Calculated properties

## LaFe<sub>6</sub>Al<sub>6</sub> (space group #71)
r²SCAN results
zz component of the La electric-field-gradient tensor in its principal axis system: -10.8 ×10²¹ V/m²
lanthanum electric field gradient (EFG) asymmetry parameter: 0.79
La quadrupolar coupling constant C<sub>Q</sub> (absolute value): 53.9 MHz
position of the highest-frequency peak in the lanthanum NQR spectrum: 10.8 MHz

## C14H13ClN2PdS (space group P-1)
r2SCAN+rVV10 results
zz component of the S electric-field-gradient tensor in its principal axis system: -21.3 ×10²¹ V/m²
sulfur electric field gradient (EFG) asymmetry parameter: 0.69
S quadrupolar coupling constant C<sub>Q</sub> (absolute value): 35.7 MHz
position of the highest-frequency peak in the sulfur NQR spectrum: 19.2 MHz
zz component of the Cl electric-field-gradient tensor in its principal axis system: 15.2 ×10²¹ V/m²
chlorine electric field gradient (EFG) asymmetry parameter: 0.36

## KAcTe<sub>2</sub> (space group #166)
r2SCAN+rVV10 results
zz component of the Te electric-field-gradient tensor in its principal axis system: 0.053 ×10²¹ V/m²
tellurium electric field gradient (EFG) asymmetry parameter: 0.00

## Y<sub>2</sub>ZrIr<sub>3</sub> (space group #164)
r²SCAN results
zz component of the Y electric-field-gradient tensor in its principal axis system: -0.43 ×10²¹ V/m²
yttrium electric field gradient (EFG) asymmetry parameter: 0.00
zz component of the Zr electric-field-gradient tensor in its principal axis system: 1.82 ×10²¹ V/m²
zirconium electric field gradient (EFG) asymmetry parameter: 0.00
Zr quadrupolar coupling constant C<sub>Q</sub> (absolute value): 7.73 MHz
position of the highest-frequency peak in the zirconium NQR spectrum: 2.32 MHz

## CaY<sub>2</sub>Ni<sub>4</sub>Ga<sub>2</sub> (space group #12)
r²SCAN results
zz component of the Ga electric-field-gradient tensor in its principal axis system: 10.3 ×10²¹ V/m²
gallium electric field gradient (EFG) asymmetry parameter: 0.26
Ga quadrupolar coupling constant C<sub>Q</sub> (absolute value): 42.5 MHz
position of the highest-frequency peak in the gallium NQR spectrum: 21.5 MHz

## BaSr<sub>2</sub>GeO (space group #123)
r2SCAN+rVV10 results
zz component of the O electric-field-gradient tensor in its principal axis system: -2.19 ×10²¹ V/m²
oxygen electric field gradient (EFG) asymmetry parameter: 0.00
O quadrupolar coupling constant C<sub>Q</sub> (absolute value): 1.36 MHz
position of the highest-frequency peak in the oxygen NQR spectrum: 0.407 MHz

## BaCaAu<sub>2</sub>Ge<sub>2</sub> (space group #164)
r²SCAN results
zz component of the Ba electric-field-gradient tensor in its principal axis system: -3.78 ×10²¹ V/m²
barium electric field gradient (EFG) asymmetry parameter: 0.00
Ba quadrupolar coupling constant C<sub>Q</sub> (absolute value): 21.6 MHz
position of the highest-frequency peak in the barium NQR spectrum: 10.8 MHz
zz component of the Ca electric-field-gradient tensor in its principal axis system: 1.63 ×10²¹ V/m²
calcium electric field gradient (EFG) asymmetry parameter: 0.00

## ScPdAgAu (space group #119)
r²SCAN results
zz component of the Sc electric-field-gradient tensor in its principal axis system: -1.18 ×10²¹ V/m²
scandium electric field gradient (EFG) asymmetry parameter: 0.00
Sc quadrupolar coupling constant C<sub>Q</sub> (absolute value): 6.25 MHz
position of the highest-frequency peak in the scandium NQR spectrum: 1.34 MHz
zz component of the Pd electric-field-gradient tensor in its principal axis system: 1.48 ×10²¹ V/m²
palladium electric field gradient (EFG) asymmetry parameter: 0.00

## Ca<sub>12</sub>Cu<sub>5</sub>In (space group #71)
r²SCAN results
zz component of the In electric-field-gradient tensor in its principal axis system: -5.16 ×10²¹ V/m²
indium electric field gradient (EFG) asymmetry parameter: 0.73
In quadrupolar coupling constant C<sub>Q</sub> (absolute value): 96.3 MHz
position of the highest-frequency peak in the indium NQR spectrum: 15.3 MHz

## Ca4Ag2ZnIn (space group R-3m)
r²SCAN results
zz component of the Ag electric-field-gradient tensor in its principal axis system: -0.35 ×10²¹ V/m²
silver electric field gradient (EFG) asymmetry parameter: 0.00
zz component of the Zn electric-field-gradient tensor in its principal axis system: -0.17 ×10²¹ V/m²
zinc electric field gradient (EFG) asymmetry parameter: 0.00
Zn quadrupolar coupling constant C<sub>Q</sub> (absolute value): 0.506 MHz
position of the highest-frequency peak in the zinc NQR spectrum: 0.152 MHz

## Nb<sub>2</sub>Fe<sub>5</sub>SiB<sub>2</sub> (space group #127)
r²SCAN results
zz component of the B electric-field-gradient tensor in its principal axis system: 0.04 ×10²¹ V/m²
boron electric field gradient (EFG) asymmetry parameter: 0.75
B quadrupolar coupling constant C<sub>Q</sub> (absolute value): 0.042 MHz
position of the highest-frequency peak in the boron NQR spectrum: 0.023 MHz

## LaNi (space group Cmcm)
r²SCAN results
zz component of the La electric-field-gradient tensor in its principal axis system: -2.88 ×10²¹ V/m²
lanthanum electric field gradient (EFG) asymmetry parameter: 0.54
La quadrupolar coupling constant C<sub>Q</sub> (absolute value): 14.3 MHz
position of the highest-frequency peak in the lanthanum NQR spectrum: 2.98 MHz
zz component of the Ni electric-field-gradient tensor in its principal axis system: 3.84 ×10²¹ V/m²
nickel electric field gradient (EFG) asymmetry parameter: 0.12

## Li<sub>2</sub>Bi(CO<sub>3</sub>)(PO<sub>4</sub>) (space group #4)
r²SCAN results
zz component of the P electric-field-gradient tensor in its principal axis system: -0.55 ×10²¹ V/m²
phosphorus electric field gradient (EFG) asymmetry parameter: 0.38

## Mg<sub>2</sub>FeRuP<sub>2</sub> (space group #72)
r²SCAN results
zz component of the Ru electric-field-gradient tensor in its principal axis system: 4.12 ×10²¹ V/m²
ruthenium electric field gradient (EFG) asymmetry parameter: 0.57
Ru quadrupolar coupling constant C<sub>Q</sub> (absolute value): 45.8 MHz
position of the highest-frequency peak in the ruthenium NQR spectrum: 13.0 MHz
zz component of the P electric-field-gradient tensor in its principal axis system: -3.02 ×10²¹ V/m²
phosphorus electric field gradient (EFG) asymmetry parameter: 0.11

## CaHgP<sub>2</sub>O<sub>7</sub> (space group #2)
r²SCAN results
zz component of the Ca electric-field-gradient tensor in its principal axis system: -2.13 ×10²¹ V/m²
calcium electric field gradient (EFG) asymmetry parameter: 0.56
Ca quadrupolar coupling constant C<sub>Q</sub> (absolute value): 2.11 MHz
position of the highest-frequency peak in the calcium NQR spectrum: 0.436 MHz

## NbMoNi14 (space group P4/mmm)
r²SCAN results
zz component of the Nb electric-field-gradient tensor in its principal axis system: -0.65 ×10²¹ V/m²
niobium electric field gradient (EFG) asymmetry parameter: 0.00
Nb quadrupolar coupling constant C<sub>Q</sub> (absolute value): 5.04 MHz
position of the highest-frequency peak in the niobium NQR spectrum: 0.840 MHz
zz component of the Mo electric-field-gradient tensor in its principal axis system: 1.57 ×10²¹ V/m²
molybdenum electric field gradient (EFG) asymmetry parameter: 0.00

## ScZnAlSn (space group Pmmm)
r²SCAN results
zz component of the Sn electric-field-gradient tensor in its principal axis system: 15.5 ×10²¹ V/m²
tin electric field gradient (EFG) asymmetry parameter: 0.02

## CdAl<sub>4</sub>O<sub>7</sub> (space group #15)
r²SCAN results
zz component of the Cd electric-field-gradient tensor in its principal axis system: -4.25 ×10²¹ V/m²
cadmium electric field gradient (EFG) asymmetry parameter: 0.28

## MgCdInCl<sub>5</sub> (space group #15)
r2SCAN+rVV10 results
zz component of the In electric-field-gradient tensor in its principal axis system: 5.11 ×10²¹ V/m²
indium electric field gradient (EFG) asymmetry parameter: 0.15
In quadrupolar coupling constant C<sub>Q</sub> (absolute value): 95.5 MHz
position of the highest-frequency peak in the indium NQR spectrum: 15.9 MHz

## BaSn(SO<sub>4</sub>)<sub>2</sub> (space group #147)
r²SCAN results
zz component of the Ba electric-field-gradient tensor in its principal axis system: -3.18 ×10²¹ V/m²
barium electric field gradient (EFG) asymmetry parameter: 0.00
Ba quadrupolar coupling constant C<sub>Q</sub> (absolute value): 18.1 MHz
position of the highest-frequency peak in the barium NQR spectrum: 9.07 MHz
zz component of the Sn electric-field-gradient tensor in its principal axis system: -4.66 ×10²¹ V/m²
tin electric field gradient (EFG) asymmetry parameter: 0.00

## HfNb<sub>2</sub>Al<sub>2</sub> (space group #127)
r²SCAN results
zz component of the Hf electric-field-gradient tensor in its principal axis system: 3.80 ×10²¹ V/m²
hafnium electric field gradient (EFG) asymmetry parameter: 0.00
Hf quadrupolar coupling constant C<sub>Q</sub> (absolute value): 310 MHz
position of the highest-frequency peak in the hafnium NQR spectrum: 66.4 MHz
zz component of the Nb electric-field-gradient tensor in its principal axis system: -6.75 ×10²¹ V/m²
niobium electric field gradient (EFG) asymmetry parameter: 0.25

## MgPt<sub>9</sub>Zn<sub>2</sub> (space group #123)
r²SCAN results
zz component of the Mg electric-field-gradient tensor in its principal axis system: 0.00 ×10²¹ V/m²
zz component of the Zn electric-field-gradient tensor in its principal axis system: 0.00 ×10²¹ V/m²

## Ni<sub>4</sub>GaP (space group #26)
r²SCAN results
zz component of the Ga electric-field-gradient tensor in its principal axis system: -2.79 ×10²¹ V/m²
gallium electric field gradient (EFG) asymmetry parameter: 0.44
Ga quadrupolar coupling constant C<sub>Q</sub> (absolute value): 11.5 MHz
position of the highest-frequency peak in the gallium NQR spectrum: 5.96 MHz
zz component of the P electric-field-gradient tensor in its principal axis system: -2.23 ×10²¹ V/m²
phosphorus electric field gradient (EFG) asymmetry parameter: 0.94

## Ra5SiI5 (space group C2/m)
r2SCAN+rVV10 results
zz component of the Si electric-field-gradient tensor in its principal axis system: 1.49 ×10²¹ V/m²
silicon electric field gradient (EFG) asymmetry parameter: 0.40